Calculated properties

| Formula | Space group | System | Theory | Electron effective mass m* [m_0] |
|---|---|---|---|---|
| monoclinic Ge2 S1 Te1 | Cm, #8 | -2% (001) biaxial strain | PBE | 0.31 |
| Na2NiO2 | I4/mmm | - | PBE | 2.57 |